First-principles data

Li3H(NH2)2 in P1
functional: DFT-r2SCAN
formation energy: -0.50 eV per atom